Simulation summary

With r2SCAN, we obtain for the Br_Te defect in Ag₂CdSiS₃Te (#8) (1 out of 4) (remark: doubtful) a total spin magnetic moment of the cell of 0.167 Bohr magnetons and a maximum atom-resolved spin moment of 0.034 Bohr magnetons.
With LDA, we obtain for the (11-20) surface plane of Hf₃TiBi₂P₂ (#156) (9.4 Å thick film) (remark: doubtful: it includes the strain energy of another functional's geometry) a specific surface energy of 1.8 J/m2.
With LDA+U, we obtain for the Pt_V defect in wakefieldite (yttrium vanadate) (doped with 25% platinum) a total spin magnetic moment of the cell of 1 Bohr magnetons and a maximum atom-resolved spin moment of 0.425 Bohr magnetons.
Calculations on the neutral Au_Pd defect (site 3 of 5) in MnPd₁₄Au (#123) (supercell size: 32 atoms, reference: pure elements) with r2SCAN yield an energy of formation of -0.2 eV.
With r2SCAN, we obtain for a neutral O vacancy in HfZr2O (Pnna) (32-atom cell, from the pure elements) an energy of formation of 6.0 eV.
Calculations on AlGaBi₂V₄O₁₆ (#1) with r2SCAN yield an Al–neighbour distance averaged over the 5 closest atoms of 1.872 Å.
Calculations on the (110) surface of WNi2 (Immm) (8.5 Å film) with PET-OMat-S (machine-learned potential) yield a specific surface energy of 2.5 J/m2.
With r2SCAN, we obtain for the neutral Sn_Si defect in SnGe₂SiSe₈ (#81) (supercell size: 48 atoms, reference: pure elements) an energy of formation of 0.4 eV.
With PET-OMAD-S (machine-learned potential), we obtain for the Al_Sn defect (site 2 of 2) in TaPd₁₂Sn₃ (#123) (1 out of 6) an energy of substitution of -0.6 eV.
With PBEsol, we obtain for Nb₂Au₃ (#139) an a-axis lattice constant of 2.872 Å, a cell parameter along the c axis of 20.58 Å, a density of 15.20 g/cc, an avg. NN distance rNN of 2.854 Å and a minimum interatomic distance of 2.850 Å.
With HSE12s, we obtain for the (110) surface plane of MoCr (#221) (6.3 Å thick film) a workfunction of 4.7 eV.
With MACE-MPA-0 (machine-learned potential), we obtain for the C_N defect (site 3 of 4) in Hf₇ZrN₈ (#2) (1 out of 16) an energy of substitution of 1.1 eV.
Calculations on the (001) surface plane of MgZnTe₂ (#62) (11.5 Å thick film) with PBEsol yield an ionization potential of 4.9 eV.
With PBEsol, we obtain for a neutral In vacancy in Hf3Fe2In (P4/mmm) (24-atom cell) a mean outward relaxation of the nearest neighbours around the defect of -0.009 Å and a greatest distance moved by any host atom of 0.057 Å.
Calculations on a 2D sheet of tin dichloride (#12) (2 monolayers) with rVV10 yield a CBM depth below vacuum of 4.3 eV.
Calculations on the (100) surface plane of Mg₂CdZn₂Se₅ (#119) (4.1 Å thick film) with r²SCAN-L yield an ionization potential of 5.9 eV.
Calculations on the (110) surface plane of Nb₂MoNi (#123) (9.1 Å thick film) with vdW-DF-C09 (remark: doubtful: it includes the strain energy of another functional's geometry) yield a specific surface energy of 2.8 J/m2.
With PBEsol, we obtain for the neutral V_Zn defect (site 2 of 3) in MgPd₆Zn₅ (#65) (supercell size: 36 atoms, reference: pure elements) an energy of formation of 1.9 eV.
Calculations on Sn substituting for Ni (site 1 of 2) in SrNi4O8 (R-3m) (1 in 8) with PBEsol yield an a-axis lattice constant of 5.792 Å, a cell parameter along the c axis of 17.59 Å, a mean distance between the dopant and its 6 nearest neighbours of 2.044 Å and a change in average atomic volume of 3.967 %.
With PBEsol, we obtain for Ti5Rh4Pt (P4/mmm) an electronic density of states near the Fermi level (within about 0.2 eV) of 1.150 states/eV per atom, a shear modulus (VRH average) of 54.15 GPa, an aggregate Young's modulus Y (VRH) of 149.5 GPa, an elastic tensor component C11 of 282.8 GPa, an elastic tensor component C12 of 141.8 GPa and an elastic tensor component C13 of 188.7 GPa.
With HSE12s, we obtain for the (100) surface plane of Co₂Pt₂Ni₃ (#12) (12.0 Å thick film) a computed bandgap energy of 0.0 eV.
With rVV10, we obtain for a sheet of CrTe2I (C2/m) (2 layers) an ionization potential of 5.2 eV.
Calculations on the (010) surface of K2CuNbSe4 (Fddd) (13.4 Å film) with HSE06 yield a specific surface energy of 0.2 J/m2.
With r²SCAN+rVV10, we obtain for MnPtSe₄ (#12) (remark: not the ground state) a ΔHf of -0.5 eV per atom.